DFT results

Task: estimate the HSE06 result for the (101) facet of SrRhGa (space group P4/nmm, no. 129) (7.5 Å film).
Answer: calculated Eg 0.00 eV

Task: estimate the HSE06 result for the (11-20) facet of CaNiO3 (space group R-3c, no. 167) (5.3 Å film).
Answer: calculated Eg 1.29 eV

Q: What does rev-vdW-DF2 give for TaV3Se10 (space group Pm)?
A: The calculated Eg is 0.16 eV.

Task: estimate the HSE12 result for the (11-20) facet of In4P3As (space group R3m, no. 160) (4.2 Å film).
Answer: calculated Eg 2.62 eV

Q: What does HSE06 give for the (110) facet of In5PAs4 (space group I4/mmm, no. 139) (11.2 Å film)?
A: The calculated Eg is 0.00 eV.

Q: What does PBEsol give for Ti3VO8 (space group Immm, no. 71)?
A: The calculated Eg is 0.00 eV.

Q: What does PBEsol give for the (110) surface of Hf2FeIn (space group P4/mmm) (6.4 Å film)?
A: The calculated Eg is 0.00 eV.

Q: What does r2SCAN give for a (001)-oriented slab of In6GaBi2 (about 8 Å thick (on the ordered crystal's own axes))?
A: The calculated Eg is 0.00 eV.

Task: estimate the HSE06 result for a (110) film of RuIr8 (about 12 Å thick ({100} on the underlying cubic axes)).
Answer: calculated Eg 0.00 eV

Task: estimate the WC result for AuBS2 (space group P2_1, no. 4).
Answer: calculated Eg 0.76 eV

Task: estimate the PBEsol result for the (11-20) facet of YbPt2B (space group P6_222, no. 180) (8.9 Å film).
Answer: calculated Eg 0.00 eV

Task: estimate the PBEsol result for the (010) facet of Pd3Sb2 (space group Ibam, no. 72) (16.3 Å film).
Answer: calculated Eg 0.00 eV

Q: What does vdW-DF2 give for AcCuF6 (space group R-3m)?
A: The calculated Eg is 0.73 eV.

Q: What does r2SCAN give for the (100) facet of TiPd3 (space group I4/mmm, no. 139) (9.7 Å film)?
A: The calculated Eg is 0.00 eV.

Q: What does HISS+SOC give for LaAgO (space group P4/nmm, no. 129)?
A: The calculated Eg is 0.00 eV.

Task: estimate the r2SCAN result for the (100) facet of Fr2AsOF5 (space group I4mm, no. 107) (9.5 Å film) (remark: doubtful: the cell isn't fully relaxed).
Answer: calculated Eg 3.95 eV

Q: What does N12-SX give for Na2CdSTe (space group P3m1, no. 156)?
A: The calculated Eg is 2.24 eV.

Q: What does r²SCAN+rVV10 give for the (110) facet of V4W3Cr (space group P4/mmm, no. 123) (6.4 Å film)?
A: The calculated Eg is 0.00 eV.

Q: What does HSE06 give for YHOS (space group P21/m)?
A: The calculated Eg is 3.72 eV.

Q: What does LDA give for SrNi2Ga2 (space group Fddd)?
A: The calculated Eg is 0.00 eV.

Q: What does HSE06 give for the (10-10) surface of La2Pd6Al (space group P-3m1) (9.9 Å film)?
A: The calculated Eg is 0.00 eV.

Task: estimate the HSE06 result for La2Ni3Ge (space group P-6m2, no. 187).
Answer: calculated Eg 0.00 eV

Q: What does HISS+SOC give for a sheet of Ga4Se3S (space group Pmc21) (1 layer)?
A: The calculated Eg is 3.26 eV.

Task: estimate the HISS+SOC result for the (010) facet of Ag2HgSiSe3Te (space group Cm, no. 8) (4.2 Å film).
Answer: calculated Eg 2.60 eV